Simulation summary

Calculations on Ti4Al7Ge [C2, #5] (middle dopant–dopant configuration) with HSE06 hybrid DFT yield a density of states within about 0.4 eV of the Fermi energy of 0.376 states/eV per atom.
Calculations on delta3-molybdenum mononitride with HSE06 hybrid DFT yield a density of states within about 0.4 eV of the Fermi energy of 0.263 states/eV per atom.
With HSE06 hybrid DFT, we obtain for S substituting for O (next to 1 Hf and 1 Zr) in Ba3Hf2ZrO9 [P-3m1] (1 in 18) (remark: doubtful: it includes the strain energy of another functional's geometry) a ΔE_sub of 3.6 eV.
Calculations on Mn substituting for V in Ti2VFe [P4/mmm] (1 in 8) with DFT (PBEsol) yield a density of states within about 0.4 eV of the Fermi energy of 0.988 states/eV per atom.
Calculations on the (100) surface of ZrNi2In5 [I4/mmm] (10.8 Å film) with HSE06 hybrid DFT (remark: doubtful: it includes the strain energy of another functional's geometry) yield a surface energy σ of 1.1 J m⁻².
Calculations on a slab model of the (10-11) surface of Co2PtNi2 (film thickness ~9 Å, plane indexed on the ordered lattice, Pd replacing the outermost Co atoms) with HSE06 hybrid DFT yield a calculated bandgap energy of 0.0 eV.
With DFT (PBEsol), we obtain for the (110) Mg5Ga4Al4 surface [I4/m, #87] (7.7 Å thin film) a surface energy σ of 0.9 J m⁻².
Calculations on a manganese substitutional on silver (Mn_{Ag}) in LaAgO [P4/nmm, #129] (substituted fraction x = 1/8) with HSE06 hybrid DFT (remark: doubtful: the moment doesn't fit the electron count, so bands are partly filled on this k-mesh) yield a calculated E_gap (HOMO-LUMO) of 0.000 eV, a total magnetization of the cell of 5 Bohr magnetons and a largest local magnetic moment (spin contribution) of 4.514 Bohr magnetons.
Calculations on an indium substitutional on strontium (In_{Sr}) in Sr2CrTaO6 [I4/m, #87] (substituted fraction x = 1/8) with AK13 (remark: not the ground state) yield a total magnetization of the cell of 13 Bohr magnetons and a largest local magnetic moment (spin contribution) of 2.859 Bohr magnetons.
Calculations on Hg substituting for Al in AgCd2AlS4 [I-42m] (1 in 4) with vdW-DF2 (remark: doubtful: the moment doesn't fit the electron count, so bands are partly filled on this k-mesh) yield a calculated largest eigenvalue gap in the neighborhood of the Fermi level of 0.976 eV and a calculated E_gap (HOMO-LUMO) of 0.000 eV.
With r2SCAN meta-GGA, we obtain for InGa4PN3Sb [Cm, #8] (remark: doubtful) a density of states within about 0.4 eV of the Fermi energy of 0.105 states/eV per atom.
With r2SCAN meta-GGA, we obtain for the (001) Ni5GeAs2 surface [Immm, #71] (5.6 Å thin film) an average nearest-neighbor distance of 2.410 angstrom, a distance between the top and bottom atomic planes of the slab of 4.671 angstrom and a separation of the closest pair of atoms of 2.335 angstrom.
Calculations on a neutral magnesium vacancy defect (Vac_{Mg}) in MgMnO2 [C2/m, #12] (supercell size: 32 atoms, reference: pure elements) with DFT (PBEsol) yield a formation energy of 2.4 eV.
With HSE06 hybrid DFT, we obtain for a neutral phosphorus antisite on the gallium site (P_{Ga}) (site 1 of 4) in GaAlP2 [C2, #5] (32-atom host supercell) (remark: doubtful) a total magnetization of the cell of 0.000 Bohr magnetons.
With r2SCAN meta-GGA, we obtain for a neutral gold vacancy defect (Vac_{Au}) (next to 6 Ag and 6 Au) in Au2Ag [I41/amd, #141] (24-atom host supercell) an average outward movement of the atoms coordinating the defect site of -0.031 angstrom and a maximum host-atom displacement of 0.068 angstrom.
Calculations on a neutral hydrogen interstitial (H_{i}) in YbCuPbSe3 [Cmcm, #63] (supercell size: 36 atoms, reference: pure elements) with MACE-MPA-0 (machine-learned potential) yield a formation energy of -0.3 eV.